## initially bare TiN(100), then modified (N replaced by 2 O: 8.4 per nm²), recoil ejection of TiO from the surface, kick along the outward normal to the group TiO as a whole with ligands that it shared with its neighbours, which has 1 Ti-N, 3 Ti-O and 2 O-Ti bonds to the surface and whose Ti lies 2.55 Å below the highest atom, 0.71 nm² cell at 0 K, one trajectory after a recoil of 12.57 eV
r2SCAN molecular dynamics results
rise of the TiO (at 8.77 fs): 0.53 Å
rise of the TiO (at 18.26 fs): 1.05 Å
rise of the TiO (at 28.79 fs): 1.57 Å
rise of the TiO (at 41.56 fs): 2.08 Å
rise of the TiO (at 54.63 fs): 2.51 Å
rise of the TiO (at 74.28 fs): 3.02 Å